First-principles data

At the r²SCAN level, Ce replacing Hf in m-hafnium(IV) oxide (remark: this charge state isn't settled) shows a cerium Bader net charge at a total defect charge of +2 of 2.41 e. At the r²SCAN level, Ce replacing Ti in anatase (titanium(IV) oxide) shows a cerium Bader net charge at a total defect charge of +3 of 2.42 e, a cerium Bader net charge at a total defect charge of +2 of 2.42 e and a cerium Bader net charge at a total defect charge of 0 of 2.41 e. According to r²SCAN, Ce replacing Zr in hafnium zirconate (HfZrO₄) [P2₁] (ordered phase of the alloy) has a cerium Bader net charge at a total defect charge of 0 of 2.41 e and a cerium Bader net charge at a total defect charge of -1 of 2.14 e.